DFT results

Q: What does LDA give for anatase TiO2 with 1 Ca for Ti and 2 Ta for Ti in 8 formula units (lowest arrangement found, stress-free, space group P1) (remark: not checked against measurements)?
A: The computed bandgap energy is 2.07 eV.

Q: What does r²SCAN with spin–orbit coupling give for hexagonal Hf-Cu-Pb compound Hf5CuPb3 (P6_3/mcm, #193) (r2SCAN-optimized geometry)?
A: The ballistic conductance per unit area across the (0001) plane is 0.576 ×10¹⁵ S/m², the ballistic conductance per unit area across the (10-10) plane is 0.192 ×10¹⁵ S/m², the ballistic conductance per unit area across the (11-20) plane is 0.191 ×10¹⁵ S/m² and the ballistic conductance per unit area across the (10-11) plane is 0.475 ×10¹⁵ S/m².

Task: estimate the rev-vdW-DF2 result for the reaction Al(CH3)2Cl* + TaBr5* → Al(CH3)2BrCl* + TaBr4* on Al-terminated Al3Ta(110) (remark: further bonds break past the saddle).
Answer: tantalum-bromine distance in the activated complex (bond being broken) 3.63 Å, length of the forming Al-Br bond in the transition state 2.84 Å, magnitude of the imaginary vibrational wavenumber at the saddle point, slab kept rigid 41 cm-1, net QTAIM charge on the adsorbate in the transition state -3.02 e and ZPE(TS) − ZPE(reactant state) 0.01 eV

Task: estimate the HSE06 at r²SCAN's lattice result for the N_i-N_i associate in baddeleyite-type HfO2 (charge +2, at a 3-fold site of O, C1 symmetry, local vibrational mode: the highest of 4, shared by the defect's N and N) (remark: its lab check passed, but had no case like this).
Answer: harmonic wavenumber ν̃ 1777 cm-1

Q: What does LDA + Kubo-Greenwood on PBEsol geometries give for atomic site-swapping disorder in monoclinic Au-Al compound AuAl (P2_1/m, #11) (LRO parameter 0.76, ordered = 1, random = 0, no phonons, orientation-averaged) (remark: not checked against measurements; the perfect host distorts too; a cell changed shape, which a film might not allow)?
A: The residual resistivity ρ0 is 53.9 μΩ cm.

Task: estimate the ωB97M-V/SMD//B3LYP-D4 with 12 explicit outer waters and a learned potential's vibrations result for the aqueous conversion of [YF5(H2O)]²⁻ (octahedral, singlet) to [YF5(H2O)2]²⁻ (pentagonal bipyramidal, singlet) (liquid water as the balancing species) (remark: not checked against measurements; unsure by about 10 kJ/mol).
Answer: standard-state Gibbs free energy change (25 °C) 32.0 kJ/mol

Task: estimate the r2SCAN result for oxygen vacancy in amorphous indium–gallium–zinc oxide (In:Ga:Zn atomic ratio 3:2:1) (N = 174 atoms, sample 3) (remark: a learned potential made the glass; not checked against measurements).
Answer: average relative energy across all O sites, each only locally relaxed, with the most stable configuration found as zero, charge +2 1.37 eV and σ(E) across all O sites, charge state +2, local relaxation only 0.77 eV

Q: What does rev-vdW-DF2 give for the Pt(CH2)(CH3)* → Pt(CH3)* + CH2* step on the Si-terminated PtSi(011) surface, indexed with b < a < c (remark: this method missed its lab check)?
A: The activation energy from the adsorbed reactant is 0.43 eV.

Q: What does ωB97X-D3(BJ) give for gaseous LuCl3⁺ (doublet, cation of: lutetium trichloride)?
A: The ZPE is 0.084 eV.

Q: What does transition-state theory with Eckart tunneling on PBE0-D3(BJ)//ωB97X-D3(BJ) give for the gas-phase protolysis RhCl3 + HCOOH → Rh(HCOO)Cl2 + HCl (remark: the same calculation in ωB97M-V missed its lab check on rates; a ground state's spin is unsure; needs a change of spin, so may be far slower; overstated, as the saddle lies below the reactants)?
A: The base-10 logarithm of the bimolecular rate constant in cm³ molecule⁻¹ s⁻¹ for the singlet path at 100 °C in the high-pressure limit is -12.7, the base-10 logarithm of the bimolecular rate constant in cm³ molecule⁻¹ s⁻¹ for the singlet path at 200 °C in the high-pressure limit is -13.1, the base-10 logarithm of the bimolecular rate constant in cm³ molecule⁻¹ s⁻¹ for the singlet path at 300 °C in the high-pressure limit is -13.3 and the base-10 logarithm of the bimolecular rate constant in cm³ molecule⁻¹ s⁻¹ for the singlet path at 400 °C in the high-pressure limit is -13.4.

Task: estimate the r²SCAN-D4//ωB97X-D3(BJ) result for dissociative electron attachment to gas-phase SnH2(THF) yielding SnH2⁻ and tetrahydrofuran (thf: tetrahydrofuran) (remark: not checked against measurements).
Answer: 0 K thermochemical limit for the reaction -0.59 eV

Q: What does transition-state theory on RPBE//r²SCAN+rVV10 give for the reaction O-SiMe3* + BCl3 → O-BCl2* + SiMe3Cl (inhibitor's displacement; following O-H* + SiMe3(NMe2) → O-SiMe3* + HNMe2; the grafted Si is bonded to one O of the surface) on hydroxylated α-cristobalite SiO2(101) with 4.9 single silanols per nm² (1.63 nm² supercell) (remark: not checked against measurements)?
A: The decadic logarithm of the rate per available site in 1/s, from the gas phase over the barrier, at 1 Torr and 100 °C is -37.7, the decadic logarithm of the rate per available site in 1/s, from the gas phase over the barrier, at 1 Torr and 200 °C is -29.9, the decadic logarithm of the rate per available site in 1/s, from the gas phase over the barrier, at 1 Torr and 300 °C is -24.8 and the decadic logarithm of the rate per available site in 1/s, from the gas phase over the barrier, at 1 Torr and 400 °C is -21.2.

Q: What does PBEsol give for Ti substituting for Si at the asymmetric 82° grain boundary (-1 3 -2)/(-1 0 1) in C54 TiSi2 (lowest arrangement found, 2.48 antisite atoms per nm², with a the shortest axis and c the longest) (remark: not checked against measurements)?
A: The total segregation energy divided by the number of antisite atoms (from substitutional sites in bulk TiSi2, negative if bound) is -1.76 eV.

Task: estimate the DD-RSH-CAM result for Mo_i in monoclinic ordered Ga0.125Al0.875N (Cm, #8) (ordered alloy) (remark: a lower state may be missing; this method missed its lab check on levels).
Answer: zero-phonon line (ZPL) for hole capture at q = +1 3.25 eV, relaxation energy for hole capture in charge state +1 0.65 eV, mean phonon energy Eph for capture of a hole by the +1 charge state 87 meV, lower-bound Huang-Rhys factor for capture of a hole by the defect with charge +1 7.5, classical energy barrier for hole capture by multiphonon emission at charge +1 2.59 eV and emission peak energy for radiative hole capture in charge state +1 2.60 eV

Q: What does r²SCAN-D4//ωB97X-D3(BJ) give for the gas-phase dissociative electron attachment e⁻ + In(iPr-fmd)2 → In(iPr-fmd) + iPr-fmd⁻ (iPr-fmd: N,N'-diisopropylformamidinato) (remark: not checked against measurements)?
A: The 0 K thermochemical limit for the reaction is -0.34 eV.

Task: estimate the r²SCAN+rVV10 result for wz-ZnO:Na,Al with 4.17% Na and 4.17% Al as percentages of all cation sites (0 GPa, Zn44Na2Al2O48 quasirandom supercell, single configuration).
Answer: effective coordination number of oxygen 3.9 and mean interatomic distance from O to its bonded neighbors 1.957 Å

Task: estimate the DD-RSH-CAM result for Mg_i in ZnSe (zinc selenide).
Answer: shortest Mg–Se separation, defect charge +2 2.47 Å

Q: What does HSE06 on r²SCAN+rVV10 geometries give for the hexagonal 4H polymorph of BaZrO3 (at equilibrium lattice parameters) (remark: not checked against measurements; the 4H hexagonal cell's phonons weren't tested)?
A: The total energy referenced to the perovskite polymorph is 596.0 meV per formula unit.

Task: estimate the HSE06-D3(BJ)//r²SCAN+rVV10 result for the reaction O-H* + Hf(OtBu)4 → O-Hf(OtBu)3* + tBuOH (Hf(OtBu)4 = tetrakis(tert-butoxo)hafnium) on amorphous MoO3, OH coverage 4.1 nm⁻² (native MoOx model) (surface cell area 1.46 nm²) (remark: not checked against measurements; a structure isn't fully relaxed; one patch of a glass that a learned potential made).
Answer: ΔE_rxn (separated reactants → separated products) -1.26 eV

Q: What does r²SCAN+rVV10 give for Sc-substituted GaN in the layered hexagonal phase, kept flat, with Sc at 41.7% cation-site occupancy (epitaxial constraint: wurtzite-phase (0001), biaxial strain +1%, single quasirandom configuration, Ga28Sc20N48)?
A: The Bader charge of Ga (average) is 1.67 e, the Bader charge of Sc (average) is 1.88 e and the Bader charge of N (average) is -1.76 e.

Task: estimate the rev-vdW-DF2//r²SCAN+rVV10 result for SiI4 on amorphous Al2O3 with 7.2 OH/nm² (coverage 0.90 per nm², reacted: split into SiI3 (on O) and I (unbound), 1 I-Si bond opened) (remark: not checked against measurements; one small patch, and a learned potential made the glass; the surface is metastable, as it has a lower form; other products may be lower).
Answer: reactive adsorption energy E_ads vs. gas-phase adsorbate (more negative = stronger binding) -1.55 eV

Task: estimate the r²SCAN+rVV10 result for a single Ru adatom on bare tetragonal W2N(001), of the β-Mo2N type (remark: this method missed its lab check on metal adatoms; the adatom is metastable, as it's lower once it enters or rearranges the surface; the slab's magnetism may be an artefact; the surface is metastable, as it has a lower form).
Answer: adatom binding energy relative to the free atom (negative = bound) -5.659 eV

Task: estimate the ωB97X-D3(BJ) result for the gas-phase reaction Si(CH3)3(N(CH3)2) + Si(OCH3)(OSiH3)3 → Si(CH3)3(OCH3) + Si(OSiH3)3(N(CH3)2) (second reactant: a molecular model of a methoxy group; surface modeled: silica).
Answer: S(TS) − S(separated reactants) at 298 K and 1 bar on the singlet spin surface -290.5 J/(mol K) and ZPE correction to the singlet barrier height measured from the isolated reactants 17.4 kJ/mol

Q: What does r²SCAN+rVV10//rev-vdW-DF2 give for CH3O overlayer on NiSi(111) with both Ni and Si exposed (supercell area of 1.16 nm²) (remark: not checked against measurements; the surface itself rearranges; at best metastable in rev-vdW-DF2; may be far too high, as forms that rebuild the surface were set aside)?
A: The average formation energy per adsorbate at a coverage of 12.1 nm⁻², relative to gas-phase CH4, H2O and H2 is 0.88 eV.